Calculated properties

gas-phase reaction ZrCl4 + H2S → ZrCl3(SH) + HCl; PBE0-D3(BJ) (remark: not checked against measurements; the saddle lies below the separated products; the barrier from the reactants' complex may be much higher); activation enthalpy at 298 K (one step, from separated reactants): 48.8 kJ/mol; activation entropy at 298 K and 1 bar (one step, from separated reactants): -133 J/(mol K)
gaseous GaMe2(vinyl)⁺, doublet, cation of: dimethyl(vinyl)gallium; ωB97X-D3(BJ); zero-point energy: 3.045 eV
In-Ga-Zn oxide (amorphous, 2:3:1 metal atomic ratio), Ga atom (neighbours O at 1.86, 1.87 and 1.93 Å; nearest metal Ga at 3.04 Å; 1.7 Å from the defect) with the most spin in its sphere at an O vacancy (charge +1; the missing O was bonded to 1 In and 2 Ga; nearest metals Ga at 1.7 Å, In at 2.1 Å, Ga at 2.6 Å, Ga at 2.6 Å and Ga at 3.4 Å); DFT (r2SCAN) (remark: a learned potential made the glass; this form is never the stable one in HSE06); net s spin on the atom (in its PAW sphere): 0.130 electrons; net p spin on the atom (in its PAW sphere): 0.109 electrons; net d spin on the atom (in its PAW sphere): 0.006 electrons
Si dangling bond backed by two Si and one Ge near the interface of the HfO2/SiO2 stack on Si0.75Ge0.25(001) strained to Si, 0.4 Å into the Si0.75Ge0.25 from interface 1, the upper (001) face of Si0.75Ge0.25 against SiO2, total charge +1, reaction: Si-H → bare Si + H in a nearby bond; hybrid DFT (HSE06) (remark: one path at one site in one model; this method missed its lab check); energy of the transition state relative to the neutral passivated site alone and a hole at the valence edge of Si0.75Ge0.25: 2.53 eV
N_O in amorphous In-Zn oxide (In:Zn = 5:1), at an O site with original bond lengths of 1.86 and 1.98 Å (Zn–O) and 2.04 Å (In–O); hybrid DFT (HSE06) (remark: a learned potential made the glass; not checked against measurements, and a related check on crystals missed; one site in one model); transition level above valence band (+1/-1): 1.92 eV
beta-Si3N4 (No. 176), Os-on-Si substitution (Os_Si), ground-state structure at each charge state q; hybrid DFT (HSE06) (remark: the supercell may bias an open shell's anisotropy; not checked against measurements); lowest principal value of the elastic dipole (positive if it expands the crystal) (charge -1, Fermi level at the valence band top): 1.2 eV; middle principal value of the elastic dipole (positive if it expands the crystal) (charge -1, Fermi level at the valence band top): 13.4 eV; highest principal value of the elastic dipole (positive if it expands the crystal) (charge -1, Fermi level at the valence band top): 21.8 eV
gas-phase dissociative electron attachment e⁻ + Nb(NMe2)4 → Nb(NMe2)3 + NMe2⁻; B2GP-PLYP-D3(BJ)//ωB97X-D3(BJ) (remark: not checked against measurements); thermochemical threshold energy at 0 K: 3.24 eV
gas-phase ion-pair formation e⁻ + ZrCl3(OPh) → ZrCl3⁺ + OPh⁻ + e⁻; ωB97M-V//ωB97X-D3(BJ) (remark: not checked against measurements); thermochemical threshold energy at 0 K: 9.87 eV